Simulation summary

With hybrid DFT (HSE06), we obtain for C on N's site next to interstitial O in beta-Si3N4 [P63/m] (charge 0, spin 1/2, on the N site with 3 Si at a mean 1.74 Å, about Cs symmetry, nucleus: N with 3 Si at 1.72 to 1.75 Å, 2.61 Å from the atom with the most spin, mean of 2 alike) an isotropic part of the nitrogen-14 hyperfine tensor of -0.82 MHz, a ¹⁴N anisotropic hyperfine constant b (A∥ = a + 2b) of 0.43 MHz, an e²Qq/h (¹⁴N) of -2.54 MHz, a η_EFG of 0.18, a net unpaired spin inside the atomic Voronoi polyhedron of 0.005 electrons and a Np↑ − Np↓ in the atom's PAW sphere of 0.004 electrons. With PBEsol on HSE06 geometries, we obtain for Cu on Ga's site in wurtzite GaN [P63mc] (charge 0, spin 1, about Cs symmetry, nucleus: N with 3 Ga at 1.91 to 1.95 Å and 1 Cu at 1.96 Å, 1.96 Å from the atom with the most spin, mean of 2 alike) an isotropic part of the nitrogen-14 hyperfine tensor of 4.02 MHz, a ¹⁴N anisotropic hyperfine constant b (A∥ = a + 2b) of 2.59 MHz, an e²Qq/h (¹⁴N) of -0.99 MHz and a net unpaired spin inside the atomic Voronoi polyhedron of 0.156 electrons. Calculations on a N-on-Al antisite defect in wurtzite AlN [P6₃mc] (charge -3, spin 1/2, about C1 symmetry, nucleus: N with 1 N at 1.34 Å and 2 Al at 1.81 Å, 1.34 Å from the atom with the most spin) with PBEsol on HSE06 geometries yield an isotropic part of the nitrogen-14 hyperfine tensor of 6.82 MHz, a ¹⁴N anisotropic hyperfine constant b (A∥ = a + 2b) of 19.1 MHz, an e²Qq/h (¹⁴N) of -3.61 MHz and a net unpaired spin inside the atomic Voronoi polyhedron of 0.382 electrons. Calculations on Cu on Si's site in Si2N2O [Cmc21] (charge -2, spin 1/2, about C1 symmetry, nucleus: N with 2 Si at 1.65 Å and 1 Cu at 1.89 Å, 1.89 Å from the atom with the most spin) with DD-PBE0 on HSE06 geometries yield an isotropic part of the nitrogen-14 hyperfine tensor of 7.94 MHz, a ¹⁴N anisotropic hyperfine constant b (A∥ = a + 2b) of 3.13 MHz, an e²Qq/h (¹⁴N) of -1.14 MHz and a net unpaired spin inside the atomic Voronoi polyhedron of 0.056 electrons.